Q: What does mBEEF give for rhombohedral ScTi2VO6 (space group R3) (ordered, space group R3, 88% unlike pairs)?
A: The density of states within about 0.4 eV of the Fermi level is 0.424 states/eV per atom, the spin polarisation near the Fermi level is 79.47 % and the largest spin moment on one atom is 2.448 μB.

Q: What does optPBE-vdW give for monoclinic In2Al4N3P3 (space group Cm) (remark: doubtful)?
A: The density of states within about 0.4 eV of the Fermi level is 0.037 states/eV per atom.

Task: estimate the HSE result for rhombohedral Ti3V3MoCo (space group R-3).
Answer: density of states within about 0.4 eV of the Fermi level 0.753 states/eV per atom

Q: What does HSE give for tetragonal Cu9Hg2Ge (space group P4/mmm)?
A: The density of states within about 0.4 eV of the Fermi level is 0.211 states/eV per atom.